DFT results

We ran DFT-PBEsol on Co2Ni2InSb(11-20) in P-6m2 (8.5 Å thick) (remark: not the ground state) and found that its work function Φ is 4.63 eV. We ran DFT-r2SCAN on Hf3MoRu2(110) in P4/mmm (9.1 Å thick) and found that its work function Φ is 4.39 eV. When the (010) surface of Fe3Si4 in C2/m (3.6 Å film) is calculated with DFT-PBEsol, the work function Φ is 4.69 eV. When FeCo4(0001) in R-3m (4.0 Å thick) is calculated with DFT-r2SCAN, the work function Φ is 4.65 eV. We ran DFT-PBEsol on Te-site Bi (Bi_Te) (site 3 of 3) in a sheet of Sb4STe5 (1/10 substitution) (remark: doubtful) and found that its work function Φ is 4.83 eV. When Ti6CrGa5(001) in Immm (18.0 Å thick) is calculated with DFT (LDA), the work function Φ is 4.18 eV. We ran DFT-HSE06 on EuIr2Si2(100) in I4/mmm (8.1 Å thick) and found that its work function Φ is 4.25 eV. When Nb2Si(100) in I4/mcm (9.2 Å thick) is calculated with DFT-r2SCAN, the work function Φ is 3.50 eV. We ran DFT-PBEsol on ScCoPtGa(110) in F-43m (6.5 Å thick) and found that its work function Φ is 4.23 eV. When Ti2TaRu6Al3(10-10) in P-3m1 (11.1 Å thick) is calculated with r²SCAN+SOC, the work function Φ is 4.17 eV. We ran DFT-r2SCAN on half-Heusler ZrIrAs(110) (17.2 Å thick) and found that its work function Φ is 3.87 eV. We ran HSE06+D3(BJ) on a sheet of NbS2 in R3m (2 layers) and found that its work function Φ is 5.44 eV. When the (100) surface of YNi2Al2 in I4/mmm (7.9 Å film) is calculated with DFT-r2SCAN, the work function Φ is 4.02 eV. We ran r²SCAN+D3(BJ) on an isolated sheet of NbTi2SnS8 in C2 (2-layer slab) and found that its work function Φ is 5.76 eV. When Hf3Rh2PdGaAl2(010) in Amm2 (6.2 Å thick) is calculated with r²SCAN+D3(BJ)-ATM+SOC, the work function Φ is 4.21 eV. We ran DFT-HSE06 on Ba3LaO4(100) in I4/mmm (10.7 Å thick) and found that its work function Φ is 2.56 eV. When CuSiAsS(11-20) in R3m (5.6 Å thick) is calculated with HISS (remark: doubtful), the work function Φ is 5.81 eV. We ran HSEsol on VSn2(0001) in P6_422 (9.7 Å thick) (remark: doubtful) and found that its work function Φ is 4.25 eV. When BaIrNiAs2(100) in I-4m2 (8.0 Å thick) is calculated with r²SCAN+rVV10, the work function Φ is 3.48 eV. We ran vdW-DF-C09 on the (001) surface of Ti2Rh in I4/mmm (19.4 Å film) and found that its work function Φ is 3.38 eV. When CaAuGa(100) in C2/m (7.7 Å thick) is calculated with r²SCAN+SOC, the work function Φ is 2.87 eV. We ran DFT-HSE06 on Ti4CoBi2(101) in I4/mcm (6.5 Å thick) and found that its work function Φ is 3.65 eV. When an isolated sheet of HfTaSnSe6 in Cm (2-layer slab) is calculated with rVV10 (remark: doubtful), the work function Φ is 5.53 eV. We ran rev-vdW-DF2 on IrRh(110) in Pmmn (11.0 Å thick) and found that its work function Φ is 5.66 eV. When CuTiGe(11-20) in P6_3mc (8.1 Å thick) is calculated with DFT-r2SCAN, the work function Φ is 4.52 eV. We ran N12 on the (100) surface of LaSb2 in P4/nmm (4.5 Å film) and found that its work function Φ is 3.34 eV. When a sheet of IrSnS4 in C2/m (4 layers) is calculated with r²SCAN+SOC, the work function Φ is 6.43 eV. We ran DFT-HSE06 on Ti4C2GeSn(11-20) in P-6m2 (6.2 Å thick) and found that its work function Φ is 3.42 eV. When the (10-10) surface of La3RhAl3Sn2 in P-62m (19.3 Å film) is calculated with r²SCAN+SOC, the work function Φ is 3.05 eV. When the (001) surface of Mo4AlS8 in I-4m2 (14.5 Å film) is calculated with DFT-PBEsol, the work function Φ is 5.04 eV. We ran HISS on FeZn(101) in P4/mmm (10.5 Å thick) (remark: doubtful: the cells may be in different spin or electronic states, so their differences needn't come from the stated change) and found that its work function Φ is 4.65 eV. We ran DFT-PBEsol on Au4Sn2Bi3(001) in C2/m (8.1 Å thick) and found that its work function Φ is 4.23 eV.